DFT results

Measurements on BiSCl (Pnma) find a band gap of 1.89 eV (SbSI type). HSE06 predicts that BiSCl in Pnma has a calculated least direct gap of 2.31 eV.
HSE06 gives CsVOF4 in P4 a calculated least direct gap of 5.33 eV.